{"formula": "Nb2O5", "sg": "C2/m", "xc": "r2SCAN+rVV10", "absolute Raman efficiency of the dominant line at wavenumbers greater than 50 cm⁻¹ [10⁻⁹ per cm and steradian]": 733.7, "total Raman scattering efficiency above 50 cm⁻¹ (excluding LO modes) [10⁻⁹ per cm and steradian]": 2989.1, "area of the dominant Raman line normalised to that of the whole spectrum [%]": 25, "maximum phonon frequency ω_max at the Gamma point (no NAC) [cm⁻¹]": 866, "observed": "highest zone-centre phonon = 995 cm⁻¹ (N, 298 K)"}